First-principles data

Y4Pd3Cu (space group Pmm2) / r2SCAN meta-GGA / E_f -0.76 eV/atom
Sc7GaI12 (space group R-3) / r2SCAN+rVV10 / E_f -1.27 eV/atom
Ga3Rh4La2Ge (space group P-4m2) / r2SCAN meta-GGA / PDOS(E_F) of germanium 4p orbitals per eV per atom of Ge 0.72
Rh3Y2Ca (space group P4/mmm) / r2SCAN meta-GGA / imaginary part of the dielectric constant due to interband transitions at 3 eV 8.2 / imaginary part of the dielectric constant due to interband transitions at 5 eV 9.7